First-principles data

## α-cristobalite SiO<sub>2</sub>(101) with 4.9 single Si-OH groups per nm², reaction O-VO(OiPr)2* + H2O → O-VO(OH)(OiPr)* + iPrOH (co-reactant's ligand exchange; following O-H* + VO(OiPr)3 → O-VO(OiPr)2* + iPrOH; the grafted V is bonded to one O of the surface), A = 1.63 nm² per surface cell
transition-state theory on RPBE//r2SCAN+rVV10 results
remark: r2SCAN+rVV10 missed its lab check on barriers; the reference surface relaxed to a lower form
log10 of the rate constant of crossing the barrier in s⁻¹ (from the adsorbed state, 300 °C): 2.3
log10 of the rate constant of crossing the barrier in s⁻¹ (from the adsorbed state, 400 °C): 3.6